Computed values

C10H15N3S8 [P1] by SevenNet-0+D3(BJ) (machine-learned potential) -> bulk elastic modulus 15 GPa
RbInHf2O6 [P4/mmm] by PBEsol -> bulk elastic modulus 146 GPa
La3Au3Bi2AsH3 [R3] by PET-MAD-S 1.6 (machine-learned potential) -> bulk elastic modulus 59 GPa
ZnSiPSb [Cc], on the lattice of ZnSiPAs by PBEsol -> bulk elastic modulus 118 GPa